Simulation summary

DFT (r2SCAN) run on tetragonal Co5Pt4 in I4/mmm finished: unscreened plasma energy of free electrons = 5.68 eV, least unscreened plasma energy over polarisations = 5.53 eV, plasmonic quality −ε1/ε2 at 633 nm = 0.55, sunlight absorbed by an opaque piece = 28 %, daylight through a 10 nm film = 17 %, mean interband ε2 from 800 to 2500 nm = 55
DFT (r2SCAN) run on tetragonal Ca2Zn4GaGe3 in P-4m2 finished: unscreened plasma energy of free electrons = 4.67 eV, least unscreened plasma energy over polarisations = 1.53 eV, lowest plasmon = 13.96 eV, sunlight absorbed by an opaque piece = 44 %, daylight through a 10 nm film = 22 %, width of hyperbolic range = 0.89 eV
DFT (r2SCAN) run on CaRuO3 in Pnma finished: unscreened plasma energy of free electrons = 2.51 eV, least unscreened plasma energy over polarisations = 2.42 eV, lowest plasmon = 1.36 eV, width of clear window above plasmon = 0.54 eV, sunlight absorbed by an opaque piece = 67 %, daylight through a 10 nm film = 70 %
DFT (r2SCAN) run on orthorhombic CaMg3Ag in Cmmm finished: unscreened plasma energy of free electrons = 5.33 eV, least unscreened plasma energy over polarisations = 4.41 eV, lowest plasmon = 9.61 eV, plasmonic quality −ε1/ε2 at 633 nm = 1.7, sunlight absorbed by an opaque piece = 21 %, daylight through a 10 nm film = 34 %
DFT (r2SCAN) run on tetragonal Sc2MgGa9 in P4/mmm finished: unscreened plasma energy of free electrons = 6.61 eV, least unscreened plasma energy over polarisations = 6.51 eV, lowest plasmon = 14.34 eV, plasmonic quality −ε1/ε2 at 633 nm = 0.65, sunlight absorbed by an opaque piece = 24 %, daylight through a 10 nm film = 11 %
DFT (r2SCAN) run on orthorhombic Ca3Pd2In9 in Immm finished: unscreened plasma energy of free electrons = 3.93 eV, least unscreened plasma energy over polarisations = 3.41 eV, lowest plasmon = 11.73 eV, plasmonic quality −ε1/ε2 at 633 nm = 0.29, sunlight absorbed by an opaque piece = 37 %, daylight through a 10 nm film = 21 %
DFT (r2SCAN) run on tetragonal Mg5Pd4Zn in P4/mmm finished: unscreened plasma energy of free electrons = 6.52 eV, least unscreened plasma energy over polarisations = 5.81 eV, lowest plasmon = 7.52 eV, plasmonic quality −ε1/ε2 at 633 nm = 1.3, sunlight absorbed by an opaque piece = 22 %, daylight through a 10 nm film = 33 %
DFT (r2SCAN) run on monoclinic MgIn6Bi in C2/m finished: unscreened plasma energy of free electrons = 4.92 eV, least unscreened plasma energy over polarisations = 3.70 eV, lowest plasmon = 11.12 eV, plasmonic quality −ε1/ε2 at 633 nm = 0.99, sunlight absorbed by an opaque piece = 22 %, daylight through a 10 nm film = 16 %
DFT (r2SCAN) run on tetragonal ScHf2Al9 in P4/mmm finished: unscreened plasma energy of free electrons = 6.11 eV, least unscreened plasma energy over polarisations = 5.96 eV, lowest plasmon = 16.24 eV, sunlight absorbed by an opaque piece = 37 %, daylight through a 10 nm film = 23 %, width of hyperbolic range = 0.00 eV
DFT (r2SCAN) run on tetragonal CaNiGeN in P4/nmm finished: unscreened plasma energy of free electrons = 3.35 eV, least unscreened plasma energy over polarisations = 2.27 eV, lowest plasmon = 13.23 eV, interband onset = 0.60 eV, sunlight absorbed by an opaque piece = 61 %, daylight through a 10 nm film = 42 %
DFT (r2SCAN) run on orthorhombic Sr2MgIn3 in Fmmm finished: unscreened plasma energy of free electrons = 2.96 eV, least unscreened plasma energy over polarisations = 2.38 eV, lowest plasmon = 10.64 eV, plasmonic quality −ε1/ε2 at 633 nm = 0.48, sunlight absorbed by an opaque piece = 38 %, daylight through a 10 nm film = 29 %
DFT (r2SCAN) run on Ca2Pd2Ga3 in C2/m finished: unscreened plasma energy of free electrons = 4.29 eV, least unscreened plasma energy over polarisations = 3.48 eV, lowest plasmon = 12.93 eV, plasmonic quality −ε1/ε2 at 633 nm = 0.23, sunlight absorbed by an opaque piece = 39 %, daylight through a 10 nm film = 31 %
DFT (r2SCAN) run on orthorhombic LaAgIn6 in Cmmm finished: unscreened plasma energy of free electrons = 4.83 eV, least unscreened plasma energy over polarisations = 4.49 eV, lowest plasmon = 11.17 eV, plasmonic quality −ε1/ε2 at 633 nm = 1.1, sunlight absorbed by an opaque piece = 23 %, daylight through a 10 nm film = 18 %
DFT (r2SCAN) run on Ir2PdZn8 in Cmmm finished: unscreened plasma energy of free electrons = 4.92 eV, least unscreened plasma energy over polarisations = 4.24 eV, lowest plasmon = 14.36 eV, plasmonic quality −ε1/ε2 at 633 nm = 0.49, sunlight absorbed by an opaque piece = 35 %, daylight through a 10 nm film = 29 %
DFT (r2SCAN) run on Ti8Zn2C3N3 in P-3m1 finished: unscreened plasma energy of free electrons = 3.04 eV, least unscreened plasma energy over polarisations = 1.45 eV, lowest plasmon = 12.60 eV, sunlight absorbed by an opaque piece = 44 %, daylight through a 10 nm film = 29 %, width of hyperbolic range = 0.00 eV
r2SCAN+rVV10 run on monoclinic CaBi in C2/m finished: unscreened plasma energy of free electrons = 2.58 eV, least unscreened plasma energy over polarisations = 1.40 eV, lowest plasmon = 11.11 eV, sunlight absorbed by an opaque piece = 59 %, daylight through a 10 nm film = 26 %, width of hyperbolic range = 0.16 eV
DFT (r2SCAN) run on tetragonal LaRhPO in P4/nmm finished: unscreened plasma energy of free electrons = 3.41 eV, least unscreened plasma energy over polarisations = 0.26 eV, lowest plasmon = 14.52 eV, sunlight absorbed by an opaque piece = 62 %, daylight through a 10 nm film = 41 %, width of hyperbolic range = 0.47 eV
DFT (r2SCAN) run on rhombohedral MgCu9In2 in R-3m finished: unscreened plasma energy of free electrons = 6.61 eV, least unscreened plasma energy over polarisations = 6.13 eV, lowest plasmon = 11.56 eV, plasmonic quality −ε1/ε2 at 633 nm = 0.90, sunlight absorbed by an opaque piece = 22 %, daylight through a 10 nm film = 28 %
DFT (r2SCAN) run on orthorhombic Ni2RhCu5 in Pbam finished: unscreened plasma energy of free electrons = 3.37 eV, least unscreened plasma energy over polarisations = 3.04 eV, plasmonic quality −ε1/ε2 at 633 nm = 0.51, sunlight absorbed by an opaque piece = 31 %, daylight through a 10 nm film = 23 %, width of hyperbolic range = 0.00 eV
DFT (r2SCAN) run on ZrNiRhZn in I-4m2 finished: unscreened plasma energy of free electrons = 4.61 eV, least unscreened plasma energy over polarisations = 2.72 eV, lowest plasmon = 14.54 eV, sunlight absorbed by an opaque piece = 42 %, daylight through a 10 nm film = 24 %, width of hyperbolic range = 0.00 eV
DFT (r2SCAN) run on hexagonal EuCdSn in P6_3mc finished: unscreened plasma energy of free electrons = 1.49 eV, least unscreened plasma energy over polarisations = 1.09 eV, lowest plasmon = 11.20 eV, sunlight absorbed by an opaque piece = 48 %, daylight through a 10 nm film = 12 %, width of hyperbolic range = 0.00 eV
DFT (r2SCAN) run on hexagonal Sc3Rh2In4 in P-6 finished: unscreened plasma energy of free electrons = 2.59 eV, least unscreened plasma energy over polarisations = 1.95 eV, lowest plasmon = 12.77 eV, sunlight absorbed by an opaque piece = 47 %, daylight through a 10 nm film = 23 %, width of hyperbolic range = 0.00 eV
DFT (r2SCAN) run on orthorhombic Mg5HfIn6 in Immm finished: unscreened plasma energy of free electrons = 5.37 eV, least unscreened plasma energy over polarisations = 4.89 eV, lowest plasmon = 12.01 eV, plasmonic quality −ε1/ε2 at 633 nm = 0.56, sunlight absorbed by an opaque piece = 27 %, daylight through a 10 nm film = 15 %
DFT (r2SCAN) run on hexagonal LaRh6Ge4 in P-6m2 finished: unscreened plasma energy of free electrons = 3.14 eV, least unscreened plasma energy over polarisations = 2.91 eV, lowest plasmon = 16.63 eV, sunlight absorbed by an opaque piece = 45 %, daylight through a 10 nm film = 22 %, width of hyperbolic range = 0.00 eV